DFT results

Crystal  System  Method  Remark  Result
low-density non-crystalline InGaZnO$_4$ (mass density 5.24 g/cm³)  O atom (neighbours Ga at 1.82 Å (which has 4 O), Ga at 1.91 Å (4 O), Ga at 1.92 Å (4 O); 1.84 Å from the defect) at an O vacancy (charge +2; the missing O was bonded to 1 In and 2 Ga; nearest metals Ga at 1.9 Å, Ga at 2.2 Å, In at 2.7 Å, Ga at 3.2 Å and Zn at 3.5 Å)  r²SCAN  not checked against measurements; a learned potential made the glass; without the cell's charged background, about 0.2 eV higher per unit of positive charge; with the core hole its sign may differ  O 1s BE shift (initial state only) vs. mean O BE of the defect-free film 0.75 eV; defect-induced initial-state shift in the O 1s binding energy of the same atom 0.71 eV
dehydrated surface of amorphous SiO$_2$ bearing strained, exposed Si centers and 1.4 free OH groups per square nanometer  reaction O-H* + HfCl4 → O-HfCl3* + HCl at a full inhibitor layer of aniline (bound by aniline → C6H6N* + H*; 1.4 per nm²), 1.45 nm² cell, gas at 10 Pa  transition-state theory on optB88-vdW//r2SCAN+rVV10  not checked against measurements; one patch of a glass that a learned potential made; the slab has a lower form; with estimated vibrations  log10 of net reaction events per site per second at 150 °C, disregarding competing reactions 4.2; log10 of net reaction events per site per second at 250 °C, disregarding competing reactions 4.1; log10 of net reaction events per site per second at 350 °C, disregarding competing reactions 3.8
m-hafnium(IV) oxide  point defect $\mathrm{Ta_{i}}$, charge +2, spin 1/2, about C1 symmetry, nucleus: O with 1 Ta at 2.10 Å and 3 Hf at 2.13 to 2.21 Å, 2.1 Å from the atom with the most spin  DD-PBE0 on HSE06 geometries  -  ¹⁷O A$_{iso}$ -0.80 MHz; anisotropic part b of the ¹⁷O hyperfine interaction (A∥ = a$_{iso}$ + 2b) -5.42 MHz; ¹⁷O C$_Q$ 2.03 MHz; N↑ − N↓ in the atom's Voronoi cell 0.052 electrons